Simulation summary

the reaction SiCl2(CH3)2* → SiCl2CH3* + CH3* on Ru(0001)
functional: harmonic transition-state theory on rev-vdW-DF2
remark: this method missed its lab check on barriers; the path may rise further; only an estimate, as no saddle converged; further bonds break past the saddle
log₁₀ of the forward rate constant kf (s⁻¹) at 200 °C: 9.5
log₁₀ of the forward rate constant kf (s⁻¹) at 300 °C: 10.0
log₁₀ of the forward rate constant kf (s⁻¹) at 400 °C: 10.3
log10 of the reverse rate constant in s⁻¹ at 300 °C, per site at unit coverages: -2.1
log10 of the probability of reaction per surface impingement from the gas at 300 °C: -0.7